Simulation summary

Crystal & Space group & Case & Method & Remark & Result \\
\hline
the reaction Al(C2H5)2(CH3O)* → Al(C2H5)(CH3O)* + C2H5* on Al-terminated Al3Ta(110) & - & - & rev-vdW-DF2 & this method puts whole depositions too far uphill & reaction energy with each species adsorbed separately 0.17 eV \\
dissociation of adsorbed I2 into 2 adsorbed I atoms on W(110) & - & - & rev-vdW-DF2 & this method missed its lab check; no saddle, as the path falls straight to the products; a reactant or product has no intact minimum & maximum energy along the proposed reaction path, relative to the gas-phase reactant -4.54 eV \\
amorphous multicomponent oxide with In, Ga and Zn cations in a mole ratio of 3:1:2 & - & O atom (bonded to 1 In, 1 Ga and 2 Zn; 3.93 Å from the defect) at an O vacancy (charge +2; the missing O was bonded to 1 In, 2 Ga and 1 Zn; nearest metals Zn at 2.0 Å, In at 2.1 Å, Ga at 2.2 Å, Ga at 2.3 Å and In at 3.7 Å) & r2SCAN meta-GGA & such values missed their lab check; a learned potential made the glass; includes a lasting rearrangement of the glass & oxygen-17 quadrupolar coupling C_Q -2.18 MHz; electric-field-gradient (EFG) asymmetry η 0.70 \\
CH2CCCHCHC* + O* → CHCCCHCHC* + OH* step on the (211) surface of Rh & - & - & r²SCAN+rVV10//rev-vdW-DF2 & not checked against measurements; the slab's lower magnetic state isn't used & reaction energy with each species adsorbed separately -0.21 eV \\
bare Co(0001) & - & surface Co atom (bonded to 9 Co, and to Hf of the adsorbate; 0.2 Å below the adsorbate-free surface's top heavy atom) beside intact adsorbed HfCl4, coverage 1.19 per nm² & r²SCAN+rVV10 & - & shortest Co–Co bond length 2.28 Å; maximum Co–Co bond length 2.51 Å; Co–Hf bond length to the adsorbate 2.31 Å \\
Li–Cd pair (neutral atoms, isolated) & - & lowest unrestricted SCF solution located & scalar-relativistic r²SCAN & - & expectation value of S² at a separation of 0.1 Å 3.75; expectation value of S² at a separation of 0.125 Å 3.75; expectation value of S² at a separation of 0.15 Å 3.75; expectation value of S² at a separation of 0.2 Å 3.75; expectation value of S² at a separation of 0.25 Å 0.76; expectation value of S² at a separation of 0.3 Å 0.76 \\
C substituting for O in an orthorhombic Hf0.5Zr0.5O2 stack between TiN(111) electrodes with 5.6 nm⁻² excess O & - & distance to the outermost electrode plane 1.4 Å, interface 1, neighbours: 2 Hf, 3 Ti, sheet density 6.3×10¹³ cm⁻² & HSE06 hybrid DFT & one site in one model; run without spin; not checked against measurements & defect formation energy with EF fixed at the electrode's Fermi level and graphite and O2 molecules as reservoirs 3.27 eV \\
amorphous organosilicate dielectric (SiCOH) averaging 0.67 methyl groups per silicon atom (simulated as Si27C18O45H54) & - & reaction Si-CH3 + H2O → Si-OH + CH4 of one molecule with one Si-CH3 bond, one representative site, d(Si–C) = 1.84 Å, attacked Si bound to 3 O + 1 C, leaving C to 3 H + 1 Si, ∠Si–C–X = 110°, 111°, 111° & PBE0-D3(BJ) on r²SCAN+rVV10 geometries & not checked against measurements; the glass is a bond-switching model & pre-reactive complex energy relative to the separated reactants (free molecule and empty glass) -0.36 eV \\
one Fe atom on a free-standing graphene membrane with a H-terminated nanopore made by removing one six-membered ring, with 6 rim atoms bearing one H each & - & - & r²SCAN+rVV10 & not checked against measurements; a lower path may be missing & Eb for penetration through the sheet, from the landing site 1.31 eV \\
amorphous multicomponent oxide with In, Ga and Zn cations in a mole ratio of 2:1:1 & - & O atom (bonded to 2 In, 1 Ga and 1 Zn; 3.29 Å from the defect) at interstitial H (charge +1; as a hydroxyl; nearest metals Zn at 2.4 Å, Ga at 2.5 Å, In at 2.7 Å, Zn at 2.8 Å and Ga at 3.1 Å) & r2SCAN meta-GGA & such values missed their lab check; a learned potential made the glass & oxygen-17 quadrupolar coupling C_Q 2.47 MHz; electric-field-gradient (EFG) asymmetry η 0.09 \\
gas-phase dissociative ionization e⁻ + Bi(NMe2)2 → Bi(NMe2)⁺ + NMe2 + 2 e⁻ & - & - & ωB97M-V//ωB97X-D3(BJ) & not checked against measurements & thermodynamic threshold energy at 0 K 8.32 eV \\
orthorhombic YOsB4 & Pbam & structure optimized with r2SCAN, axes chosen so that b > a > c & LAK & - & (ρ₀λ)_a, constant mean free path 26.4 ×10⁻¹⁶ Ω m²; ρ₀λ product along b (constant mean free path approximation) 29.8 ×10⁻¹⁶ Ω m²; ρλ along the c axis at constant λ 36.7 ×10⁻¹⁶ Ω m²; ρλ product (constant mean free path, from the direction-averaged conductivity) 30.4 ×10⁻¹⁶ Ω m² \\
gas-phase oxidative addition Ir(acac)(CO) + N2H4 → Ir(acac)(NH2)2(CO) & - & acac: acetylacetonate & transition-state theory with Eckart tunneling on PW6B95-D3(BJ)//ωB97X-D3(BJ) & the same calculation in ωB97M-V missed its lab check on rates; spin-contaminated; may be far slower at low pressure & log10(k∞/cm³ molecule⁻¹ s⁻¹) at 100 °C -15.3; log10(k∞/cm³ molecule⁻¹ s⁻¹) at 200 °C -15.1; log10(k∞/cm³ molecule⁻¹ s⁻¹) at 300 °C -14.9; log10(k∞/cm³ molecule⁻¹ s⁻¹) at 400 °C -14.7 \\
hydroxylated m-ZrO2(-111) surface (4.5 bridging OH/nm²) & - & reaction C4H9S* + H2O → BuSH + OH* at a full inhibitor layer of butanethiol (bound by BuSH + OH* → C4H9S* + H2O; 3.0 per nm²), surface cell area 1.33 nm², p = 10 Pa & transition-state theory on r²SCAN+rVV10 & this method missed its lab check on layers' densities and losses; the loss may only thin the layer & log10 of the net rate per site in s⁻¹ at 150 °C, ignoring competing reactions 0.9; log10 of the net rate per site in s⁻¹ at 250 °C, ignoring competing reactions 1.9; log10 of the net rate per site in s⁻¹ at 350 °C, ignoring competing reactions 2.6; log10 of the net rate per site in s⁻¹ at 450 °C, ignoring competing reactions 2.9 \\
amorphous multicomponent oxide with In, Ga and Zn cations in a mole ratio of 4:2:3 & - & In atom (bonded to 6 O at 2.13 to 2.28 Å), defect-free, melt-quenched sample 1 & HSE06 on r²SCAN geometries & such values missed their lab check, which had only other elements; a learned potential made the glass & ¹¹⁵In quadrupole coupling C_Q (eQV_zz/h) -128 MHz \\
one Pt atom on free-standing monolayer 1H-MoS2 with a vacancy of one Mo and all its six S neighbours & - & where it lands, in a periodic sheet of 74 atoms & r²SCAN+rVV10 & - & ε_HOMO relative to E_vac on the atom's side -5.86 eV; LUMO level, with the atom-side vacuum level as zero -5.55 eV \\
amorphous Ga-Zn oxide (Ga:Zn = 1:1) & - & O atom (neighbours Ga at 1.87 Å (which has 4 O), Ga at 1.89 Å (3 O), Zn at 1.94 Å (4 O); 3.09 Å from the defect) at an O vacancy (charge +1; the missing O was bonded to 2 Ga and 1 Zn; nearest metals Ga at 1.8 Å, Zn at 2.5 Å, Ga at 2.7 Å, Zn at 3.6 Å and Ga at 3.7 Å) & r2SCAN meta-GGA & a learned potential made the glass; this form is never the stable one in HSE06 & s-projected atomic spin population (PAW sphere) 0.008 electrons; p-orbital spin population in the atom's PAW sphere 0.044 electrons \\
4H-silicon carbide & - & substitutional iron on the silicon site, 4H polytype, charge +2, spin 1, on the hexagonal site of Si, about C3v symmetry, nucleus: Si with 4 C at 1.87 to 1.92 Å, 3.11 Å from the atom with the most spin, mean of 9 alike & HSE06 hybrid DFT & may be spin-contaminated; the isotropic part lacks core polarization & weakest principal silicon-29 hyperfine coupling -12.3 MHz; middle principal silicon-29 HFC value by magnitude -12.9 MHz; ²⁹Si A-tensor eigenvalue of greatest magnitude -16.2 MHz \\
interstitial H in amorphous In-Ga oxide (In:Ga = 1:5) & - & 180-atom sample no. 8 & DD-PBE0 + transition-state theory with r²SCAN prefactors & a learned potential made the glass; the activation energy is too high, to judge by measurements & log10(D [cm²/s]) (q = +1, T = 100 °C) -18.0; log10(D [cm²/s]) (q = +1, T = 200 °C) -14.3; log10(D [cm²/s]) (q = +1, T = 300 °C) -11.9; log10(D [cm²/s]) (q = +1, T = 400 °C) -10.2 \\
Mo(110) with one threefold-site O atom per two top-layer Mo atoms (2×1 periodicity) & - & intact adsorbed OH, areal coverage of 0.89 per square nanometer & r²SCAN on r²SCAN+rVV10 geometries & - & work function Φ of the adsorbate/substrate system 4.80 eV \\
amorphous SiO2 film surface with an areal OH density of 4.1/nm² & - & reaction O-H* + MoCl5 → O-MoCl4* + HCl at a full inhibitor layer of methanesulfonic acid (bound by MeSO3H + OH* → CH3SO3* + H2O; 3.4 per nm²), cell footprint 1.45 nm² & r²SCAN+rVV10 & one patch of a glass that a learned potential made; the slab has a lower form & reacting H-Cl distance at the transition state 1.41 Å; reacting Mo-O distance at the transition state 2.11 Å; reacting O-H distance at the transition state 1.41 Å; reacting Mo-Cl distance at the transition state 2.62 Å \\
polar orthorhombic (Pca21) Hf0.5Zr0.5O2 with Sn on 6.25% of the cation sites & - & stress-free, one quasi-random Hf15Zr15Sn2O64 cell, uniform polarization reversal with the polar and spacer layers swapping roles & DFT (PBEsol) & not checked against measurements & energy of the switched state relative to the initial state, with the dopant sites unchanged 0.1 meV per formula unit; Ps = ΔP/2 along the c axis 52.7 μC cm⁻² \\
Au_Mo in free-standing monolayer 2H-MoTe2 & - & - & r²SCAN+rVV10 & - & most stable charge state for EF at midgap 0.00 e \\
clean monoclinic HfO2(001) & - & ordered monolayer of the thiol C6H6S (R-SH → RS* + H*, R = phenyl, H* on a surface anion), 2-molecule cell, 3.79 molecules/nm² & rev-vdW-DF2 & this kind of calculation missed its lab check; such tilts were far too large & mean tilt angle θ of the tails relative to the surface normal 48 degrees \\
β-Si3N4(0001) with mixed NH2 (6.0 per nm²) and NH (6.0 per nm²) termination & - & reaction N-SiCl3* + H → N-SiCl2* + HCl (ligand's removal by a hydrogen atom; following N-H* + SiCl4 → N-SiCl3* + HCl; the grafted Si is bonded to one NH of the surface), cell cross-section 1.50 nm² parallel to the surface & HSE06-D3(BJ)//r²SCAN+rVV10 & not checked against measurements; a lower path may exist & Ea from the adsorbed state 0.66 eV; ΔETS with reactants at infinite separation as reference 0.63 eV; backward barrier from the adsorbed products 0.52 eV; overall energy barrier including desorption (largest rise from any state to a later one) 0.66 eV \\
SiCl2OH* on Si-terminated t-WSi2(112) & - & - & rev-vdW-DF2 & this method missed its lab check; some starts fell apart, so it may be short-lived & energy of formation from H2O(g), SiH4(g), HCl(g) and H2(g) -3.61 eV \\
Ir(111) with one atom added on the surface & - & added Ir atom (originally bonded to 3 Ir) carrying 2 HCOO, simulation cell with a 1.59 nm² cross-section parallel to the surface & r²SCAN+rVV10 & - & atoms-in-molecules (AIM) Bader charge of Ir 0.50 e; Q_Bader(ligands, total) -1.10 e; Δz(Ir), outward positive -0.12 Å; shortest Ir-surface bond distance, d_min 2.40 Å; remaining back-bond count of the Ir atom to the surface 3 \\
wurtzite Al0.67Sc0.33N:Ge with 12.5% cation-site substitution and 4.17% of cation sites vacant for charge compensation & - & no applied stress, one quasirandom Al24Sc16Ge6N48 supercell, single-domain homogeneous reversal by way of the h-BN-type structure & HSE06 on r²SCAN+rVV10 geometries & not checked against measurements & ΔEsw (switching barrier) 113.2 meV per formula unit \\
amorphous multicomponent oxide with In, Ga and Zn cations in a mole ratio of 3:1:1 & - & O atom (of a hydroxyl; neighbours Zn at 2.12 Å (which has 4 O), In at 2.22 Å (6 O), In at 2.23 Å (5 O); H at 0.975 Å; 0.97 Å from the defect) at interstitial H (charge +1; as a hydroxyl; nearest metals In at 2.5 Å, Zn at 2.6 Å, In at 2.8 Å, In at 2.8 Å and Zn at 2.8 Å), 1 eV smearing, energy calibration from the experimental ZnO peak position & r²SCAN with a full core hole & such values missed their lab check; a learned potential made the glass; includes a lasting rearrangement of the glass & O K-edge absorption threshold (taken at a cross-section of 0.25 Mb) 533.23 eV; center of mass of the O K-edge XAS spectrum between 528 and 548 eV 539.57 eV; position of the 1st of 3 absorption peaks at the O K edge 535.5 eV; O K-edge absorption peak energy (2nd of 3 peaks) 539.5 eV; O K-edge XAS peak energy E_peak (3rd of 3) 541.3 eV \\
Ru(0001), with a quarter layer of O in hcp hollows (2×2) & - & N atom (in C2H6N; bonded to 2 C, and to Ru of the surface) of reacted Sn(NMe2)4 (split into C6H18N3Sn (on Ru) and C2H6N (on Ru)), coverage 0.99 per nm² & r²SCAN on r²SCAN+rVV10 geometries & other products may be lower & ground-state Bader charge of N -1.05 e; Bader charge on N in the core-hole state, including the charge of the hole -1.12 e; adsorbate Bader electron gain in the core-hole state (overstates charge transfer) 0.82 \\
initially clean asymmetric-dimer Si(100)-p(2×2) with F added to a coverage of 1.7 × 10¹⁴ atoms/cm² & - & recoil ejection of SiF from the surface, 8.285 eV center-of-mass recoil of SiF along the outward normal, with its Si atom 1.51 Å below the highest atom and 3 Si-Si bonds to the substrate, cell area 1.18 nm², T = 0 K, one trajectory & r²SCAN molecular dynamics & - & normal component of the SiF kinetic energy after 99.76 fs 1.26 eV; normal component of the SiF kinetic energy after 122.62 fs 1.07 eV \\
the gas-phase reaction MoO2Cl2(NH2Me) → MoO2Cl2 + MeNH2 & - & - & a collision-limit estimate on ωB97M-V//PBE0-D3(BJ) & not checked against measurements & upper-bound log10 k(p→∞) at 200 °C, with k in s⁻¹ 9.3; upper-bound log10 k(p→∞) at 300 °C, with k in s⁻¹ 10.9; upper-bound log10 k(p→∞) at 400 °C, with k in s⁻¹ 12.0 \\